First-principles data

1. tetragonal BaTiO3, In_Ti defect: DD-RSH-CAM (remark: the perfect host is probably unstable at 0 K; this charge state isn't settled) shortest In–O separation, defect charge +1 2.09 angstrom, indium displacement from the lattice site in the +1 charge state 0.08 angstrom